First-principles data

When Mg$_3$Zn$_4$Te$_7$ (Cm) (in the unit cell of Cd$_3$Zn$_4$Te$_7$) is calculated with M05-2X, the calculated E$_g$ is 4.7 eV.